DFT results

gallium mononitride (GaN), point defect Fe$_{\mathrm{i}}$, charge +1, spin 3/2, about C3v symmetry, nucleus: Ga with 4 N at 1.94 to 1.95 Å, 4.04 Å from the atom with the most spin, mean of 3 alike by DFT-HSE06 (remark: the isotropic part lacks core polarization) → smallest-magnitude principal value of the ⁶⁹Ga hyperfine tensor 28.7 MHz, middle principal value of A(⁶⁹Ga) by magnitude 28.8 MHz, largest-magnitude principal value of the ⁶⁹Ga hyperfine tensor 33.2 MHz
beta-gallium sesquioxide in C2/m, V$_{\mathrm{O}}$–C$_{\mathrm{O}}$, charge +1, spin 1/2, on the O site with 3 Ga at a mean 1.91 Å and the O site with 4 Ga at a mean 2.01 Å, about Cs symmetry, nucleus: Ga with 4 O at 1.82 to 1.86 Å, 4.47 Å from the atom with the most spin, mean of 2 alike by DFT-HSE06 (remark: this charge is never the stable one; the isotropic part lacks core polarization) → smallest-magnitude principal value of the ⁶⁹Ga hyperfine tensor 19.6 MHz, middle principal value of A(⁶⁹Ga) by magnitude 19.8 MHz, largest-magnitude principal value of the ⁶⁹Ga hyperfine tensor 24.5 MHz
monoclinic indium gallium zinc oxide (InGaZnO$_{4}$) in P2/m, point defect V$_{\mathrm{Ga}}$, Ga and Zn ordered in rows, charge 0, spin 1/2, about C1 symmetry, nucleus: Ga with 4 O at 1.78 to 1.89 Å, 4.01 Å from the atom with the most spin by DFT-HSE06 (remark: the state is in doubt; the isotropic part lacks core polarization) → smallest-magnitude principal value of the ⁶⁹Ga hyperfine tensor -4.35 MHz, middle principal value of A(⁶⁹Ga) by magnitude -5.66 MHz, largest-magnitude principal value of the ⁶⁹Ga hyperfine tensor -5.71 MHz